First-principles data

DFT (LDA) gives FePd<sub>6</sub>Ir in #123 a N(E) within ~0.2 eV of E<sub>F</sub> of 1.380 states/eV per atom, a spin polarisation in the vicinity of the Fermi level of -7.25 % and a largest atomic spin magnetic moment of 3.207 μB. WC predicts that MoCo4Cu in I422 has a N(E) within ~0.2 eV of E<sub>F</sub> of 1.342 states/eV per atom, a spin polarisation in the vicinity of the Fermi level of -42.77 % and a largest atomic spin magnetic moment of 0.889 μB. HSE06+D3(BJ) gives TlGaSTe in #156 (biaxial ε<sub>∥</sub> = +2%, (0001) plane) a N(E) within ~0.2 eV of E<sub>F</sub> of 0.041 states/eV per atom. DFT-PBEsol predicts that Cr2Co in Fd-3m (on the lattice of Cr2Ru) has a N(E) within ~0.2 eV of E<sub>F</sub> of 1.109 states/eV per atom, a spin polarisation in the vicinity of the Fermi level of -0.86 % and a largest atomic spin magnetic moment of 0.718 μB. HSE12s gives rock salt mercury oxide (pressurized to 4 GPa) a N(E) within ~0.2 eV of E<sub>F</sub> of 0.211 states/eV per atom and a Fermi velocity averaged over the Fermi surface of 3.554 10⁵ m/s. r²SCAN-L gives YbAu<sub>2</sub> in #227 a N(E) within ~0.2 eV of E<sub>F</sub> of 0.587 states/eV per atom. LAK predicts that V3W2 in R-3m has a N(E) within ~0.2 eV of E<sub>F</sub> of 1.034 states/eV per atom. DFT-PBEsol predicts that Sr5Ag in P4/mmm has a N(E) within ~0.2 eV of E<sub>F</sub> of 0.927 states/eV per atom, a Hill shear modulus of 9.43 GPa, a Young's modulus (Voigt–Reuss–Hill average) of 23.75 GPa, a second-order elastic constant C<sub>11</sub> of 36.69 GPa, a second-order elastic constant C<sub>12</sub> of 2.11 GPa and a second-order elastic constant C<sub>13</sub> of 11.45 GPa.